Calculated properties

| Compound | Space group | System | experiment | Functional | Remark | Result |
|---|---|---|---|---|---|---|
| EuPd5 | Cmmm | - | - | GGA-PBEsol | - | density of states within about 0.4 eV of the Fermi energy 2.129 states/eV per atom; spin polarization P close to the Fermi level 63.48 %; maximum site-projected spin moment 6.405 Bohr magnetons |
| MnVSn2Se8 | P-1 | - | - | BEEF-vdW | not the ground state; doubtful: it relaxed to a cell whose proportions differ from the given one's by over 8% | density of states within about 0.4 eV of the Fermi energy 0.541 states/eV per atom; spin polarization P close to the Fermi level 46.39 %; maximum site-projected spin moment 3.145 Bohr magnetons |
| SrMg<sub>2</sub>Rh intermetallic | Cmcm | (0 0 1) face, slab thickness = 8.0 Å | - | LDA | - | density of states within about 0.2 eV of the Fermi energy 0.573 states/eV per atom |
| NiAl2O4 | I41/amd | C substituting for O, 1 in 16 | - | GGA-PBEsol | - | unit-cell parameter a 5.853 Å; c lattice constant 7.707 Å; average nearest-neighbor distance at the 4-coordinate dopant site 1.968 Å; relative change in mean atomic volume 0.478 % |
| magnesium mercury sulfide (MgHgS<sub>2</sub>) | Pmc2<sub>1</sub> | (0 1 0) face, slab thickness = 7.0 Å | - | HSE06 | - | calculated energy gap 2.71 eV |
| InGa<sub>3</sub>P<sub>2</sub>As<sub>2</sub> | P3m1 | neutral v<sub>As</sub> center (next to 4 Ga), 32-atom supercell, referenced to the pure elements | - | HSE06 | doubtful: it includes the strain energy of another functional's geometry | defect formation energy 3.59 eV |
| Ag3Al7 | C2/m | (110) surface, 5.8 Å film | - | HSE06 | - | vacuum work function 4.08 eV |
| barium strontium platinum boride (BaSrPt<sub>8</sub>B<sub>2</sub>) | P6/mmm | neutral Ba<sub>i</sub> center, 36-atom simulation cell | - | r²SCAN | doubtful: a label or description may not fit the structure that was computed | density of states within about 0.4 eV of the Fermi energy 0.415 states/eV per atom |
| MoRhPt | I4mm | (110) surface, 9.7 Å film | - | GGA-PBEsol | - | vacuum work function 4.94 eV |
| BiSb<sub>2</sub>GaTe<sub>6</sub> | Cm | neutral v<sub>Te</sub> center (site 4 of 6), 30-atom supercell, referenced to the pure elements | - | HSE06 | doubtful: it includes the strain energy of another functional's geometry | defect formation energy 1.05 eV |
| Mn<sub>4</sub>GaAl intermetallic | Cmmm | - | - | GGA-PBEsol | - | density of states within about 0.2 eV of the Fermi energy 0.948 states/eV per atom; isotropic shear modulus μ (Hill approximation) 124.5 GPa; polycrystalline Young's modulus (Hill) 316.3 GPa; ν (Hill average) 0.270; aggregate compressional wave velocity V<sub>P</sub> 7.124 km s⁻¹; transverse sound velocity v<sub>t</sub> of the polycrystalline aggregate 3.997 km s⁻¹ |
| rubidium cadmium fluoride (Rb<sub>2</sub>CdF<sub>4</sub>) | I4/mmm | (0 0 1) face, slab thickness = 13.8 Å | - | TASK | - | ionization potential (IP) 5.79 eV |
| Y<sub>4</sub>SiGeS<sub>2</sub>(1 0 0) surface | I-4m2 | slab thickness = 11.3 Å | - | GGA-PBEsol | - | surface energy γ 0.82 J m⁻² |
| Pd<sub>2</sub>Al intermetallic | - | (001)-oriented slab, ~15 Å thick, outermost Pd replaced by Au | - | LDA | doubtful | density of states within about 0.2 eV of the Fermi energy 0.355 states/eV per atom |
| Fe2Pd5Au | Pbam | neutral Pd-on-Au antisite, 32-atom cell, from the pure elements | - | MACE-MPA-0 (machine-learned potential) | - | defect formation energy -0.14 eV |
| cesium gold hydride (Cs<sub>2</sub>AuH<sub>5</sub>) | I4mm | (1 0 0) face, slab thickness = 9.3 Å | - | r²SCAN | - | EA 1.45 eV |
| Y<sub>3</sub>RhGa<sub>3</sub>Sn<sub>2</sub> intermetallic | - | (10-10)-oriented slab, thickness ≈ 12 Å, indices referred to the ordered cell, Pb substituted for the outermost Sn | - | HSE06 | - | calculated energy gap 0.00 eV |
| Ir3Rh | P4/mmm | neutral Ir vacancy (next to 8 Ir and 4 Rh), 32-atom cell | - | GGA-PBEsol | - | density of states within about 0.4 eV of the Fermi energy 1.023 states/eV per atom |
| Sc2Pd8Zn2InGa3 | Immm | - | - | GGA-PBEsol | - | density of states within about 0.4 eV of the Fermi energy 0.372 states/eV per atom; energy of mixing ΔE<sub>mix</sub> (reference states: ScPd<sub>4</sub>ZnGa<sub>2</sub> and ScPd<sub>4</sub>ZnIn<sub>2</sub>, both in space group Immm) 3.644 meV per atom |
| scandium gallium nitride (Sc<sub>3</sub>GaN<sub>4</sub>) | C2/c | - | - | r²SCAN | - | heat of formation -1.67 eV per atom |
| zirconium platinum gallium antimonide (Zr<sub>2</sub>Pt<sub>2</sub>GaSb) | I-42d | - | - | TASK | - | calculated smallest direct gap 1.414 eV |
| NbW2Mo5 | I4/mmm | neutral W-on-Nb antisite, 32-atom cell | - | r²SCAN+SOC | - | density of states within about 0.4 eV of the Fermi energy 0.471 states/eV per atom |
| Sc2MnNiO6 | P21/c | (010) surface, 5.3 Å film | - | r²SCAN+rVV10 | not the ground state | ionization potential (IP) 5.88 eV |
| tantalum tungsten titanium carbide (Ta<sub>2</sub>WTiC<sub>4</sub>) | - | (100)-oriented slab, ~9 Å thick, outermost Ti replaced by V | - | r²SCAN | - | density of states within about 0.2 eV of the Fermi energy 0.414 states/eV per atom |
| vanadium tin sulfide (VSnS<sub>4</sub>) | Pmn2<sub>1</sub> | free-standing 2D crystal, layer count 2 | - | rVV10 | doubtful: the cells may differ in a second way, such as a distortion that only some of them made, so their differences needn't come from the stated change | vacuum work function 6.16 eV |
| Ni3Al8 | C2/m | Au substituting for Ni (next to 12 Al), 1 in 9 | - | r²SCAN | - | unit-cell parameter a 8.482 Å; lattice constant b 3.756 Å; c lattice constant 9.887 Å; average nearest-neighbor distance at the 12-coordinate dopant site 2.774 Å; relative change in mean atomic volume 2.217 % |
| InGa2PAs2 | P3m1 | C substituting for P (site 2 of 2), 1 in 8 | - | MS-B86bl | doubtful: it includes the strain energy of another functional's geometry | energy of substitution 3.14 eV |
| cesium nonachlorodibismuthate (Cs<sub>3</sub>Bi<sub>2</sub>Cl<sub>9</sub>) | P321 | (0001) face, slab thickness = 9.4 Å | - | GGA-PBEsol | - | EA 3.23 eV |
| CaHOAt | C2/m | - | - | TM | - | electron effective mass m* 0.26 mₑ |
| barium titanium oxide (BaTiO<sub>3</sub>) | C222<sub>1</sub> | - | BaTiO3 (P4mm): formation enthalpy -1659.8 kJ/mol (298 K) | r²SCAN+rVV10 | - | heat of formation -3.48 eV per atom |
| strontium platinum zinc germanide (SrPt<sub>2</sub>ZnGe) | I-4m2 | - | - | BEEF-vdW | doubtful: it includes the strain energy of another functional's geometry | heat of formation -0.67 eV per atom |
| GeSi<sub>5</sub>(0 1 0) surface | P2/c | d<sub>slab</sub> = 10.9 Å, hydrogen termination | - | HSE06 | - | distance between the slab's top and bottom atomic planes, not counting H 9.606 Å; minimum interatomic distance excluding H atoms 2.342 Å |